Calculated properties

## α-cristobalite SiO2(101) with 4.9 single silanols per nm², reaction O-Cu(acac)* + HCOOH → O-Cu(O2CH)* + Hacac (co-reactant's ligand exchange; following O-H* + Cu(acac)2 → O-Cu(acac)* + Hacac; the grafted Cu is bonded to one O of the surface), 1.63 nm² cell
HSE06-D3(BJ)//r2SCAN+rVV10 results
remark: r2SCAN+rVV10 missed its lab check on barriers; a higher saddle may lie on the way
activation barrier (from the adsorbed state): 1.08 eV
transition-state energy (relative to the separated reactants): 0.10 eV
reverse barrier (from the adsorbed products): 0.17 eV
overall barrier (largest rise from any state to a later one, desorption included): 1.99 eV

## 2×1-reconstructed Ge(100) with each dimer atom terminated by one H, reaction Ge-H* + SiH2(NEt2)2 → Ge-NEt2* + SiH3(NEt2) (ligand's swap with surface hydrogen), 1.28 nm² cell
RPBE//r2SCAN+rVV10 results
remark: not checked against measurements; a lower path may exist
activation barrier (from the adsorbed state): 1.94 eV
transition-state energy (relative to the separated reactants): 2.44 eV
reverse barrier (from the adsorbed products): 1.04 eV
overall barrier (largest rise from any state to a later one, desorption included): 2.44 eV

## amorphous Si3N4 with 4.3 NH2 and 4.3 NH per nm², etch step (*N)2SiF2 + HF(g) + H2O(g) → (*N)SiF3 + *NH + H2O(g) (HF breaking the Si-N back bond, with H2O as the proton's relay; once the site has reacted with 1 HF), at the Si that starts bonded to F at 1.59, F at 1.60, N at 1.71 and N at 1.73 Å, whose 1.71 Å bond breaks, 1.16 nm² cell
r2SCAN+rVV10 results
remark: this method missed its lab check on barriers; a proton is already shared or passed in the adsorbed state; its edge-sharing tetrahedra may be unusually reactive; one patch of a glass that a learned potential made; one site of one small amorphous model; the surface is metastable, as it has a lower form
activation barrier (from the adsorbed state): 1.49 eV

## Si(100)(2×1)-F, one F atop each dimer atom, etch step (*Si)GeF3 → *SiF + GeF2(g) (GeF2 leaving; once the site has reacted with 2 F2; Ge in place of the reacting Si atom), 1.18 nm² cell
ωB97M-V//r2SCAN+rVV10 with a CCSD(T) cluster correction results
remark: r2SCAN+rVV10 missed its lab check on barriers
activation barrier: 1.35 eV